the gas-phase reaction GaMe2(StBu) → GaMe2(SH) + Me2C=CH2 was studied in CCSD(T)//PBE0-D3(BJ) (remark: not checked against measurements), where its Δ‡H at 298 K (one step) equals 247.4 kJ mol⁻¹.

the gas-phase reaction Al(C2H5)2Cl → AlH(C2H5)Cl + C2H4 was studied in ωB97M(2)//PBE0-D3(BJ) (remark: the same calculation in ωB97M-V missed its lab check on main-group barriers), where its one-step enthalpy of activation, 298 K equals 144.2 kJ mol⁻¹.

Within r2SCAN-D4//PBE0-D3(BJ), the gas-phase reaction Bi(NEt2)3 → Bi(NHEt)(NEt2)2 + C2H4 (remark: not checked against measurements) is found to have a Δ‡H at 298 K (one step) of 230.4 kJ mol⁻¹.

Within ωB97M-V//PBE0-D3(BJ), the gas-phase reaction Nb(NEtMe)5 + H2O → Nb(NEtMe)4(OH) + HNEtMe (remark: not checked against measurements; the reactants first form a complex; the barrier from the reactants' complex may be much higher) is found to have a Δ‡H (one step, 298 K, from separated reactants) of -3.0 kJ mol⁻¹, a one-step free-energy barrier at T = 298 K and p = 1 bar, measured from the isolated reactants of 46 kJ mol⁻¹, a one-step free-energy barrier at T = 500 K and p = 1 bar, measured from the isolated reactants of 80 kJ mol⁻¹ and a one-step free-energy barrier at T = 700 K and p = 1 bar, measured from the isolated reactants of 113 kJ mol⁻¹.

Within r2SCAN-D4//ωB97X-D3(BJ), the gas-phase addition of N2H4 to Ta((CH3)3CN)(N(CH3)2)3 to give Ta((CH3)3CNH)(N(CH3)2)3(NH2NH) (with N2H4 as the second reactant) (remark: not checked against measurements) is found to have an enthalpy of the singlet transition state relative to the separated reactants at 298 K of 36.2 kJ mol⁻¹.

the gas-phase reaction Mo(CO)5 + Si(NH2)4 → MoH(NHSi(NH2)3)(CO)5 (second reactant: a molecular model of an amino group; surface modeled: silicon nitride) was studied in ωB97M-V//ωB97X-D3(BJ) (remark: not checked against measurements), where its enthalpy of the singlet transition state relative to the separated reactants at 298 K equals 89.9 kJ mol⁻¹.

the gas-phase reaction TiCp(NMe2)3 + SiH4 → TiCpH(NMe2)2 + SiH3(NMe2) was studied in ωB97M(2)//PBE0-D3(BJ) (remark: not checked against measurements; a lower saddle may have been missed), where its Δ‡H (one step, 298 K, from separated reactants) equals 81.2 kJ mol⁻¹.

the gas-phase reaction SiH(CH3)3 + N2H4 → SiH(CH3)2(NHNH2) + CH4 was studied in CCSD(T)//ωB97X-D3(BJ) (remark: the same calculation in ωB97M-V missed its lab check on activation energies), where its enthalpy of the singlet transition state relative to the separated reactants at 298 K equals 196.7 kJ mol⁻¹.

Within CCSD(T)//PBE0-D3(BJ), the gas-phase reaction Ti(N(CH3)2)4 → TiH(N(CH3)2)3 + CH3NCH2 (remark: the same calculation in ωB97M-V missed its lab check on main-group barriers) is found to have a one-step enthalpy of activation, 298 K of 194.8 kJ mol⁻¹.

the gas-phase reaction WO2(OtBu)2 → WO2(OH)(OtBu) + Me2C=CH2 was studied in r2SCAN-D4//ωB97M-V (remark: not checked against measurements), where its Δ‡H at 298 K (one step) equals 159.5 kJ mol⁻¹.

Within ωB97M(2)//PBE0-D3(BJ), the gas-phase reaction AlMe2(O2CH) → AlHMe2 + CO2 (remark: not checked against measurements) is found to have a Δ‡H at 298 K (one step) of 184.8 kJ mol⁻¹.

Within CCSD(T)//PBE0-D3(BJ), the gas-phase reaction TiCl4 + SiH4 → TiHCl3 + SiH3Cl (remark: not checked against measurements) is found to have a Δ‡H (one step, 298 K, from separated reactants) of 127.0 kJ mol⁻¹.

Within ωB97M(2)//PBE0-D3(BJ), the gas-phase reaction BH2(NHMe) → BH3 + HN=CH2 (remark: not checked against measurements; the saddle lies below the separated products) is found to have a Δ‡H at 298 K (one step) of 240.1 kJ mol⁻¹.

Within r2SCAN-D4//PBE0-D3(BJ), the gas-phase reaction TiCl3(OMe) → TiHCl3 + HCHO (remark: not checked against measurements; the saddle lies below the separated products) is found to have a Δ‡H at 298 K (one step) of 271.2 kJ mol⁻¹.

the gas-phase reaction Al(N(CH3)2)Cl2 → AlHCl2 + CH3NCH2 was studied in r2SCAN+rVV10//PBE0-D3(BJ) (remark: the same calculation in ωB97M-V missed its lab check on main-group barriers; the saddle lies below the separated products), where its one-step enthalpy of activation, 298 K equals 147.1 kJ mol⁻¹.

Within CCSD(T)//ωB97X-D3(BJ), the gas-phase reaction TiF4 + HCOOH → Ti(HCOO)F3 + HF (remark: the same calculation in ωB97M-V missed its lab check on activation energies; the saddle lies below the separated products; its basis overbinds saddles with such heavy atoms, so the barrier is probably too low) is found to have an enthalpy of the singlet transition state relative to the separated reactants at 298 K of 16.4 kJ mol⁻¹.

Within ωB97M-V//PBE0-D3(BJ), the gas-phase reaction GaCl2(NHEt) → GaCl2(NH2) + C2H4 (remark: not checked against measurements) is found to have a Δ‡H at 298 K (one step) of 317.6 kJ mol⁻¹, a GTS − G_reactants at 298 K and 1 bar, single step of 318 kJ mol⁻¹, a GTS − G_reactants at 500 K and 1 bar, single step of 318 kJ mol⁻¹ and a GTS − G_reactants at 700 K and 1 bar, single step of 318 kJ mol⁻¹.

the gas-phase reaction Ta(NMe2)5 + HF → TaF(NMe2)4 + HNMe2 was studied in ωB97M-V//PBE0-D3(BJ) (remark: not checked against measurements; the reactants first form a complex; the barrier from the reactants' complex may be much higher), where its Δ‡H (one step, 298 K, from separated reactants) equals -38.2 kJ mol⁻¹, its one-step free-energy barrier at T = 298 K and p = 1 bar, measured from the isolated reactants equals 4 kJ mol⁻¹, its one-step free-energy barrier at T = 500 K and p = 1 bar, measured from the isolated reactants equals 34 kJ mol⁻¹ and its one-step free-energy barrier at T = 700 K and p = 1 bar, measured from the isolated reactants equals 64 kJ mol⁻¹.

Within ωB97M-V//PBE0-D3(BJ), the gas-phase reaction SiMe(NMe2)3 + H2O → SiMe(NMe2)2(OH) + HNMe2 (remark: not checked against measurements; the barrier from the reactants' complex may be much higher) is found to have a Δ‡H (one step, 298 K, from separated reactants) of 89.9 kJ mol⁻¹, a one-step free-energy barrier at T = 298 K and p = 1 bar, measured from the isolated reactants of 141 kJ mol⁻¹, a one-step free-energy barrier at T = 500 K and p = 1 bar, measured from the isolated reactants of 174 kJ mol⁻¹ and a one-step free-energy barrier at T = 700 K and p = 1 bar, measured from the isolated reactants of 206 kJ mol⁻¹.

the gas-phase oxidative addition Ir(MeCp) + H2O → IrH(MeCp)(OH) was studied in PW6B95-D3(BJ)//ωB97X-D3(BJ) (remark: the same calculation in ωB97M-V missed its lab check on activation energies; strong spin-orbit coupling is left out), where its enthalpy of activation at 298 K (triplet pathway, from separated reactants) equals -32.1 kJ mol⁻¹.

the gas-phase conversion of MoOF4 to MoO(SiH3)F3 via silylation by SiH4 with release of HF was studied in ωB97M-V//ωB97X-D3(BJ) (ωB97X-V for some structures) (remark: not checked against measurements), where its enthalpy of the singlet transition state relative to the separated reactants at 298 K equals 187.7 kJ mol⁻¹.

Within ωB97M(2)//ωB97M-V, the gas-phase reaction Se(OtBu)2 + NH3 → Se(NH2)(OtBu) + tBuOH (remark: not checked against measurements; the barrier from the reactants' complex may be much higher) is found to have a Δ‡H (one step, 298 K, from separated reactants) of 155.0 kJ mol⁻¹.

the gas-phase reaction RuBr3 + NH3 → RuBr2(NH2) + HBr was studied in ωB97M-V//PBE0-D3(BJ) (remark: not checked against measurements; the products need a change of spin; the barrier from the reactants' complex may be much higher), where its Δ‡H (one step, 298 K, from separated reactants) equals 49.6 kJ mol⁻¹, its one-step free-energy barrier at T = 298 K and p = 1 bar, measured from the isolated reactants equals 90 kJ mol⁻¹, its one-step free-energy barrier at T = 500 K and p = 1 bar, measured from the isolated reactants equals 118 kJ mol⁻¹ and its one-step free-energy barrier at T = 700 K and p = 1 bar, measured from the isolated reactants equals 145 kJ mol⁻¹.

Within r2SCAN-D4//PBE0-D3(BJ), the gas-phase reaction NbF5 + SiH4 → NbHF4 + SiH3F (remark: not checked against measurements) is found to have a Δ‡H (one step, 298 K, from separated reactants) of 71.0 kJ mol⁻¹.

Within ωB97M(2)//PBE0-D3(BJ), the gas-phase reaction GaH2Me → GaH + CH4 (remark: not checked against measurements) is found to have a Δ‡H at 298 K (one step) of 276.1 kJ mol⁻¹.

the gas-phase reaction Mo(CO)5 + C6H5OH → MoH(OC6H5)(CO)5 (second reactant: a molecular model of a phenolic hydroxyl; surface modeled: an oxidised carbon mask, or a resist) was studied in ωB97M-V//ωB97X-D3(BJ) (remark: not checked against measurements), where its enthalpy of the singlet transition state relative to the separated reactants at 298 K equals 80.4 kJ mol⁻¹.

the oxidative addition reaction Ru(CH2CHCHCH2)(CO)2 + Si2H6 → Ru(CH2CHCHCH2)(SiH3)2(CO)2 in the gas phase was studied in ωB97M-V//ωB97X-D3(BJ) (remark: this method missed its lab check on activation energies), where its enthalpy of the singlet transition state relative to the separated reactants at 298 K equals -23.5 kJ mol⁻¹.

Within ωB97M-V//ωB97X-D3(BJ), the gas-phase protolysis MoF6 + HN(CH3)2 → Mo(N(CH3)2)F5 + HF (remark: this method missed its lab check on activation energies) is found to have an enthalpy of the singlet transition state relative to the separated reactants at 298 K of 47.5 kJ mol⁻¹.

the gas-phase ligand-exchange reaction Ni(CH2CHCH2)2 + Zn(C2H5)2 → Ni(CH2CHCH2)(C2H5) + Zn(CH2CHCH2)(C2H5) was studied in PBE0-D3(BJ)//ωB97X-D3(BJ) (remark: not checked against measurements; the saddle lies below the separated products), where its enthalpy of the singlet transition state relative to the separated reactants at 298 K equals 9.0 kJ mol⁻¹.

the gas-phase reaction WF4 + H2 → WHF3 + HF was studied in ωB97M-V//PBE0-D3(BJ) (remark: not checked against measurements; spin-contaminated; the products need a change of spin; oxidative addition wasn't searched), where its Δ‡H (one step, 298 K, from separated reactants) equals 133.5 kJ mol⁻¹, its one-step free-energy barrier at T = 298 K and p = 1 bar, measured from the isolated reactants equals 166 kJ mol⁻¹, its one-step free-energy barrier at T = 500 K and p = 1 bar, measured from the isolated reactants equals 189 kJ mol⁻¹ and its one-step free-energy barrier at T = 700 K and p = 1 bar, measured from the isolated reactants equals 213 kJ mol⁻¹.

Within CCSD(T)//PBE0-D3(BJ), the gas-phase reaction AlMe2(NMe2) → AlHMe2 + MeN=CH2 (remark: not checked against measurements; the saddle lies below the separated products) is found to have a Δ‡H at 298 K (one step) of 165.2 kJ mol⁻¹.

Within r2SCAN-D4//PBE0-D3(BJ), the gas-phase reaction Rh(allyl)(chd) + NH3 → Rh(NH2)(chd) + propene (chd: 1,3-cyclohexadiene) (remark: not checked against measurements; the saddle lies below the separated products; the barrier from the reactants' complex may be much higher) is found to have a Δ‡H (one step, 298 K, from separated reactants) of 56.5 kJ mol⁻¹.